DFT results

- manganese monotelluride (MnTe) in No. 194, applied [0001]–[11̄00] shear of +0.75%: PBEsol (remark: doubtful) density of states within about 0.2 eV of the Fermi level 0.351 states/eV per atom